{"compound": "Ca3Ag2Al9", "space_group": "C2/m", "system": "Sn substituting for Al (8-fold site), 1 in 18", "method": "hybrid DFT (HSE06)", "substitution energy E_sub [eV]": 0.05}
{"compound": "Ag₄Zn₅", "space_group": "I4/mmm", "method": "r²SCAN+SOC", "calculated energy gap [eV]": 0.00}
{"compound": "Eu₂H₃Br", "space_group": "P3̄m1", "system": "neutral He at an interstitial site (Heᵢ), 24 atoms/cell", "method": "r²SCANh", "remark": "doubtful", "calculated width of the largest electronic gap close to EF [eV]": 0.668, "calculated HOMO-LUMO gap [eV]": 0.668}
{"compound": "Hf₃Cu₄Si₂", "space_group": "P6̄2m", "system": "neutral Hf antisite on the Cu site (Hf_Cu) (12-fold site), 27-atom supercell, elemental reference states", "method": "DFT-PBEsol", "E_f [eV]": 1.42}